First-principles data

Calculations on Ni2TlS2 (I4/mmm) with r2SCAN (remark: the magnetic order is undecided) yield a magnetization M of 0.00 μ_B/atom. Calculations on CuPdCa (Imma) with r2SCAN yield a magnetization M of 0.00 μ_B/atom. Calculations on NaNd(SeO4)2 (P-1) with r2SCAN (remark: 4f moments left out) yield a magnetization M of 0.00 μ_B/atom. Calculations on LuSi2 (P6/mmm) with r2SCAN yield a magnetization M of 0.00 μ_B/atom.